First-principles data

PBE+SOC gives In2GaAs3 in P3m1 a computed energy band gap of 0.0 eV.
r²SCAN gives Ta3WC2 in P-3m1 (P-3m1 ordering, 25% unlike pairs) a ΔEf of -0.6 eV/atom.
optB88-vdW gives YTaBr7Cl in P1 ((100) biaxial strain, ε = -1.2%) a computed energy band gap of 1.5 eV.
GGA-PBEsol gives beta-silicon nitride (P63/m starting geometry) a total-energy difference E − E_P31c of -0.28 meV per atom.
In the lab, unstrained GaN (zinc blende, F-43m) shows a band gap of 3.28 eV (direct). GW (G0W0@PBE) gives cubic gallium nitride ((001) biaxial strain, ε = +0.8%) a computed smallest direct gap of 2.808 eV.
PET-OMat-S (machine-learned potential) gives Pb2CuS3 in P-6 a lowest zone-centre optic mode frequency (negative when imaginary) of -77.12 1/cm.
MACE-MPA-0 (machine-learned potential) gives Al4PAs3 in I-42m an elastic stiffness coefficient c44 of 51.85 GPa, a Poisson's ratio (Hill) of 0.310, a HV (empirical estimate) of 5.815 GPa, a polycrystalline longitudinal sound velocity of 6.482 km/s, a polycrystalline transverse sound velocity of 3.400 km/s and a ΘD (elastic) of 400.1 K.
GFN1-xTB (tight binding) gives wurtzite SiGe in P6_3mc (+2.4% [11-20] uniaxial strain) a cell volume per atom of 23 Å³ per atom.
GGA-PBE predicts that B27 titanium monosilicide has a longest Si–neighbour distance in the first coordination sphere of 2.769 Å.
GGA-PBE gives CaLa4ZnSe8 in I-4 a cell volume per atom of 26 Å³ per atom.
PET-OMat-S (machine-learned potential) predicts that ZrNiSi2 in Pmn21 (+3% uniaxial strain along [001], other dimensions held) has an energy relative to the unstrained structure of 6.777 meV per atom and a uniaxial stress σ (positive in tension) of 4.869 GPa.
Experimentally, Hf (hcp, P63/mmc) has a density of 13.1 g/cm³ (293 K). GGA-PBE predicts that Hf (hafnium) in P6/mmm has a mass density of 13.34 g cm⁻³, a ⟨dNN⟩ of 2.951 Å, a lattice parameter along the a axis of 4.983 Å, a unit-cell edge length c of 3.101 Å and a minimum Hf–neighbor distance d_min of 2.877 Å.
GGA-PBE predicts that Pb2ZrSnO6 in P4mm (remark: doubtful) has a hole effective mass (harmonic mean over directions) of 1.211 m_0.
PET-OMAD-S (machine-learned potential) gives Si2CGe in Cm (+1.2% [100] uniaxial strain) a cell volume per atom of 15 Å³ per atom.
GGA-PBEsol predicts that Ni3O4 in Fd-3m (shear strain of +1.2% between the [001] and [110] directions) has an electronic density of states near the Fermi level (within about 0.4 eV) of 0.632 states/eV per atom, an energy relative to the unstrained structure of 0.275 meV per atom and a shear stress of 0.795 GPa.
HSE06@PBE predicts that InGaS2 in P-6m2 (-3.6% [0001] uniaxial strain) has a computed energy band gap of 1.5 eV.